DFT results

compound, space group, case, functional, result
N1 Sc3 Si1, -, "thin film exposing the (100) face, about 9 Å thick, orientation given in the ordered crystal's axes, with gallium in place of the outermost scandium", GGA-PBEsol, average DOS within approximately ±0.2 eV of the Fermi level 0.541 states/eV per atom
Au8 Cu7 Mo1, #65, large pair separation, GAM, average DOS within approximately ±0.4 eV of the Fermi level 0.426 states/eV per atom
Ni3 Ta1, #166, "(0001)-oriented surface, 19.2 Å thick layer", r²SCAN, mean nearest-neighbour (NN) spacing 2.511 Å; distance between the top and bottom atomic planes of the slab 17.05 Å; closest atom–atom distance 2.476 Å
Ba1 Nb2 O8 Pb2, #160, -, GGA-PBEsol, volume per atom 17 A^3/atom